Simulation summary

We ran DFT-PBEsol on monoclinic ordered Sn₀.₅Si₀.₅Ge₄C in Cm (+1.6% biaxial strain in the (010) plane, other dimensions held) and found that its ⟨dNN⟩ is 2.228 Å, its minimum first-shell distance around Si is 1.903 Å and its maximum first-shell bond length around silicon is 1.903 Å. When a sheet of Cu2WBr6 is calculated with DFT-PBE, the ⟨dNN⟩ is 2.399 Å, the z_max − z_min of the atomic positions is 2.965 Å, the cell parameter a is 6.778 Å and the average W-site bond length (6 nearest neighbors) is 2.544 Å. We ran DFT-PBEsol on rhombohedral ordered AlP₀.₅Sb₀.₅ in R3m (+2% biaxial strain in the (0001) plane, other dimensions held) and found that its ⟨dNN⟩ is 2.476 Å, its minimum first-shell distance around P is 2.386 Å and its maximum first-shell bond length around phosphorus is 2.509 Å. We ran DFT-PBE on tetragonal Rb₂PbSnBr₆ in P4/mmm (on the lattice of Rb2PbSnI6) and found that its ⟨dNN⟩ is 3.371 Å and its average Br-site bond length (2 nearest neighbors) is 3.168 Å. When 19H-silicon carbide (+1% biaxial strain in the (10-10) plane, other dimensions held) is calculated with DFT-r2SCAN, the ⟨dNN⟩ is 1.891 Å, the minimum first-shell distance around C is 1.890 Å and the maximum first-shell bond length around carbon is 1.911 Å. We ran DFT-r2SCAN on Co2CuPtAl4 in P1 (+1.6% uniaxial strain along [001], other dimensions held) and found that its ⟨dNN⟩ is 2.419 Å, its minimum first-shell distance around Pt is 2.486 Å and its maximum first-shell bond length around platinum is 3.036 Å. When orthorhombic MgZrTiO₅ in Amm2 (+3% shear strain between [100] and [010]) is calculated with DFT-r2SCAN, the ⟨dNN⟩ is 1.960 Å, the minimum first-shell distance around Ti is 1.808 Å and the maximum first-shell bond length around titanium is 2.172 Å. When a freestanding sheet of ordered PtS₀.₅Se₁.₅ (+1.2% biaxial strain in its plane) is calculated with DFT-PBE, the ⟨dNN⟩ is 2.480 Å, the z_max − z_min of the atomic positions is 2.644 Å, the minimum first-shell distance around Pt is 2.425 Å and the maximum first-shell bond length around platinum is 2.554 Å. When a freestanding sheet of WNbTe₄ (-1% biaxial strain in its plane) is calculated with DFT-r2SCAN, the ⟨dNN⟩ is 2.774 Å, the z_max − z_min of the atomic positions is 4.280 Å, the minimum first-shell distance around Nb is 2.756 Å and the maximum first-shell bond length around niobium is 2.926 Å. When a freestanding sheet of TaMoS₄ (+4.5% biaxial strain in its plane) is calculated with DFT-PBEsol, the ⟨dNN⟩ is 2.446 Å, the z_max − z_min of the atomic positions is 3.019 Å, the minimum first-shell distance around S is 2.441 Å and the maximum first-shell bond length around sulfur is 2.488 Å. When rhombohedral ordered NiGe₀.₂₅Si₀.₇₅ in R3 (+3.6% shear strain between [11-20] and [0001]) is calculated with DFT-PBEsol, the ⟨dNN⟩ is 2.350 Å, the minimum first-shell distance around Si is 2.324 Å and the maximum first-shell bond length around silicon is 2.890 Å. When tetragonal Ru₅Co₂MnNi₂ in P4/mmm (on the lattice of Fe5Co2MnNi2) is calculated with DFT-PBEsol, the ⟨dNN⟩ is 2.413 Å and the average Ru-site bond length (14 nearest neighbors) is 2.585 Å. We ran DFT-PBEsol on orthorhombic Mn₅FeGe₂ in Amm2 (+1.5% shear strain between [100] and [010]) and found that its ⟨dNN⟩ is 2.470 Å, its minimum first-shell distance around Mn is 2.446 Å and its maximum first-shell bond length around manganese is 2.647 Å. When tetragonal SrNi₂Ge₂ in I4/mmm (+3% uniaxial strain along [001], other dimensions held) is calculated with DFT-PBE, the ⟨dNN⟩ is 2.576 Å, the minimum first-shell distance around Sr is 3.343 Å and the maximum first-shell bond length around strontium is 3.795 Å. When Cd2AsCl in P3m1 (+2.4% biaxial strain in the (0001) plane, other dimensions held) is calculated with DFT-PBE, the ⟨dNN⟩ is 2.670 Å, the minimum first-shell distance around As is 2.572 Å and the maximum first-shell bond length around arsenic is 2.663 Å. When tetragonal GdLaAg₄Sn₄ in P4mm (+2% biaxial strain in the (110) plane, other dimensions held) is calculated with DFT-PBEsol, the ⟨dNN⟩ is 2.855 Å, the minimum first-shell distance around Ag is 2.639 Å and the maximum first-shell bond length around silver is 2.845 Å. We ran DFT-r2SCAN on orthorhombic ordered Hf₀.₅Zr₀.₅GeO₄ in Amm2 (on the lattice of HfZrTi2O8) and found that its ⟨dNN⟩ is 1.959 Å and its average Ge-site bond length (4 nearest neighbors) is 1.935 Å. When a freestanding sheet of In₅GaSe₆ (+0.75% biaxial strain in its plane) is calculated with DFT-r2SCAN, the ⟨dNN⟩ is 2.608 Å, the z_max − z_min of the atomic positions is 5.379 Å, the minimum first-shell distance around Se is 2.472 Å and the maximum first-shell bond length around selenium is 2.679 Å. When tetragonal Cd₂HgSe₃ in I4̄m2 (on the lattice of Cd2HgS3) is calculated with DFT-PBEsol, the ⟨dNN⟩ is 2.530 Å and the average Se-site bond length (4 nearest neighbors) is 2.534 Å. We ran DFT-PBEsol on monoclinic NaCrO₂ (sodium chromite) in C2/m (+3% biaxial strain in the (001) plane, other dimensions held) and found that its ⟨dNN⟩ is 2.118 Å, its minimum first-shell distance around Na is 2.388 Å and its maximum first-shell bond length around sodium is 2.398 Å. When monoclinic ordered Sc₀.₇₅Al₀.₂₅N in C2/m (+4.5% shear strain between [100] and [010]) is calculated with DFT-PBE, the ⟨dNN⟩ is 2.129 Å, the minimum first-shell distance around Al is 2.073 Å and the maximum first-shell bond length around aluminum is 2.203 Å. When Ga2TeSe in P3m1 (+2.4% biaxial strain in the (0001) plane, other dimensions held) is calculated with PBE+D3(BJ), the ⟨dNN⟩ is 2.538 Å, the minimum first-shell distance around Ga is 2.452 Å and the maximum first-shell bond length around gallium is 2.669 Å. We ran DFT-PBEsol on Ba3SeTe2 in P-6m2 (on the lattice of Pb3SeTe2) and found that its ⟨dNN⟩ is 3.158 Å and its average distance from the Ba site to the atoms in its nearest-neighbour shell is 3.218 Å. When Hf2Ge2PI in P4mm (on the lattice of Hf2Si2PI) is calculated with DFT-PBE, the ⟨dNN⟩ is 2.691 Å and the average Ge-site bond length (8 nearest neighbors) is 2.678 Å. We ran DFT-PBEsol on hexagonal LiIr in P6̄m2 (+6.75% shear strain between [0001] and [11-20]) and found that its ⟨dNN⟩ is 2.596 Å, its minimum first-shell distance around Ir is 2.596 Å and its maximum first-shell bond length around iridium is 2.742 Å. When tetragonal PbFBr in P4/nmm (on the lattice of PbFCl) is calculated with DFT-PBE, the ⟨dNN⟩ is 2.742 Å and the average Br-site bond length (13 nearest neighbors) is 3.364 Å. When a sheet of PtMoS4 is calculated with DFT-PBE, the ⟨dNN⟩ is 2.412 Å, the z_max − z_min of the atomic positions is 3.237 Å, the cell parameter a is 3.249 Å, the b is 5.812 Å and the average Pt-site bond length (6 nearest neighbors) is 2.501 Å. We ran DFT-PBEsol on cubic AgTe in F4̄3m (on the lattice of AgSe) and found that its ⟨dNN⟩ is 2.529 Å and its average Te-site bond length (4 nearest neighbors) is 2.529 Å. When trigonal TiMo₃CN₃ in P3m1 (+2.25% shear strain between [1-100] and [0001]) is calculated with DFT-r2SCAN, the ⟨dNN⟩ is 2.144 Å, the minimum first-shell distance around Mo is 2.127 Å and the maximum first-shell bond length around molybdenum is 2.266 Å. We ran DFT-PBEsol on monoclinic ordered In₀.₅Al₁.₅O₃ in Cm (on the lattice of InGa3O6) and found that its ⟨dNN⟩ is 1.881 Å and its average distance from the Al site to the atoms in its nearest-neighbour shell is 1.912 Å. When Ba2NiWO6 in Fm-3m (+2.25% shear strain between [110] and [001]) is calculated with DFT-PBEsol, the ⟨dNN⟩ is 2.125 Å, the minimum first-shell distance around Ba is 2.815 Å and the maximum first-shell bond length around barium is 2.861 Å. We ran DFT-PBE on TiVSi4 in Amm2 (on the lattice of TiNbSi4) and found that its ⟨dNN⟩ is 2.520 Å and its average V-site bond length (10 nearest neighbors) is 2.668 Å.